crystal; symmetry; method; remark; Ti3Al2–Ti3Ga2 mixing energy (R-3m endmembers as reference) [meV per atom]
Ti9AlGa5; Cm, No. 8; N12; doubtful: it includes the strain energy of another functional's geometry; 2.148